Simulation summary

formula	symmetry	system	functional	remark	result	lab value
Al2ScLaO6(100) slab	Imm2, No. 44	t_film = 7.9 Å	PBEsol	doubtful: the cell's symmetry or starting geometry may have kept it from a lower structure	CBM depth below vacuum 3.26 eV	-
wurtzite gallium nitride	P63mc, No. 186	-	r2SCAN	-	calculated minimum direct band gap 2.107 eV	band gap 3.39 eV (2H, direct)